First-principles data

RPBE gives Cl_Mo at the coincidence interface of tetragonal MoSi2(110) with α-quartz SiO2(0001) terminated by O (interfacial solute density of one atom per 1.59 nm², 9:7 surface cells in coincidence at 19°, SiO2 side strained by 4.4% and 4%) (remark: the same calculation in r2SCAN missed its lab check; an idealized interface, with no sites tried inside the SiO2; the partner has distorted; a lower, rearranged form isn't counted; the conductor would break within itself first; the fracture surfaces are metastable; the bare oxygen-rich face may have a lower form) a solute-induced change in the work of separation per solute atom in the Rice-Wang model, solute on the MoSi2 side after fracture (negative = embrittling) of -1.20 eV.
DFT-PBEsol gives Al substituting for Ni at the (111) twin boundary in MnP-type NiSi (one solute atom per 1.14 nm²) (remark: not checked against measurements; the cut leaves faces that lie above the crystal's plain ones) a free-surface minus interface segregation energy per solute atom (Rice-Wang, negative = embrittling), with the solute at its as-cleaved surface site of -0.49 eV.
DFT-PBEsol gives Bi at the Σ7 (321)[-111] symmetric tilt grain boundary in bcc Mo (one solute atom per 0.93 nm²) (remark: only its sign in r2SCAN was checked against measurements) a free-surface minus interface segregation energy per solute atom (Rice-Wang, negative = embrittling), with the solute at its as-cleaved surface site of -1.88 eV.
RPBE gives W substituting for Cu at the (211) twin boundary in θ-CuAl2 (one solute atom per 0.74 nm²) (remark: not checked against measurements; may depend strongly on the coverage) a Rice-Wang strengthening energy per solute atom (positive = strengthening, negative = embrittling), solute in its most stable site on either fracture surface of 0.05 eV.
DFT-r2SCAN gives Zr at the Rh(111)/α-Al2O3(0001) coincidence interface with Al-terminated α-Al2O3 (interfacial solute density of one atom per 0.75 nm², 3:1 surface cells in coincidence at 30°, Al2O3 side strained by -2.2% and -2.2%) (remark: this method missed its lab check; an idealized interface, with no sites tried inside the Al2O3; the cell's two interfaces act on each other across the thin layer; a lower structure may exist; a lower, rearranged form isn't counted; the host has moments that may be an artifact) a Rice-Wang change in work of separation per solute atom, solute on the Rh fracture surface (negative if embrittling) of -0.03 eV and a work of separation with solute minus that without, per area (solute on the Rh side of the fracture) of -0.01 J m⁻².
RPBE gives platinum at the Σ3 (112)[1-10] symmetric tilt grain boundary in fcc copper (0.63 nm² per solute atom) (remark: only its sign in r2SCAN was checked against measurements) a free-surface minus interface segregation energy per solute atom (Rice-Wang, negative = embrittling), with the solute at its as-cleaved surface site of 0.09 eV.
DFT-r2SCAN gives Si at the coincidence interface of Rh(111) with TiN(001) (one solute atom per 1.00 nm², matched at 16:11 surface cells, rotated by 4.3°, TiN strained by 2.4% and -0.8%) (remark: this method missed its lab check; an idealized interface, with no sites tried inside the TiN; the host has moments that may be an artifact) a Rice-Wang change in work of separation per solute atom, solute on the Rh fracture surface (negative if embrittling) of -0.38 eV and a work of separation with solute minus that without, per area (solute on the Rh side of the fracture) of -0.06 J m⁻².
DFT-r2SCAN gives Y at the Σ7 (21-30)[0001] symmetric tilt grain boundary in hcp Ru (one solute atom per 0.61 nm²) (remark: only its sign was checked against measurements; the host has moments that may be an artifact) a Rice-Wang strengthening energy per solute atom (positive = strengthening, negative = embrittling), solute in its most stable site on either fracture surface of -0.85 eV and a solute-induced change in work of separation, with the solute at its most stable site on either fracture surface of -0.22 J m⁻².
DFT-r2SCAN predicts that P substituting for Mo at the coincidence interface of tetragonal MoSi2(110) with Ru(0001) (one solute atom per 1.24 nm², matched at 7:19 surface cells, rotated by 4.2°, Ru strained by 1.6% and 1.3%) (remark: this method missed its lab check; an idealized interface, with no sites tried inside the Ru; the conductor would break within itself first) has a Rice-Wang change in work of separation per solute atom, solute on the Ru fracture surface (negative if embrittling) of -3.01 eV and a work of separation with solute minus that without, per area (solute on the Ru side of the fracture) of -0.39 J m⁻².
DFT-PBEsol gives interstitial F at the (112)[1-10] symmetric tilt grain boundary in C11b WSi2 (one solute atom per 0.82 nm²) (remark: not checked against measurements; on the faces it's nearly two separate defects) a free-surface minus interface segregation energy per solute atom (Rice-Wang, negative = embrittling), with the solute at its as-cleaved surface site of -3.15 eV.
RPBE gives S on an interfacial Si site (coincidence interface, Si-terminated NiSi2(111) / Ta-terminated WC-type TaN(0001)) (interfacial solute density of one atom per 0.88 nm², 7:12 surface cells in coincidence at 10.9°, TaN side strained by -1% and -1%) (remark: the same calculation in r2SCAN missed its lab check; an idealized interface, with no sites tried inside the TaN; the conductor would break within itself first) a solute-induced change in the work of separation per solute atom in the Rice-Wang model, solute on the NiSi2 side after fracture (negative = embrittling) of -0.15 eV.
RPBE gives Cu dopant at the fcc-Al Σ19[1-10](331) STGB (0.87 nm² per solute atom) (remark: only its sign in r2SCAN was checked against measurements) a free-surface minus interface segregation energy per solute atom (Rice-Wang, negative = embrittling), with the solute at its as-cleaved surface site of 0.38 eV.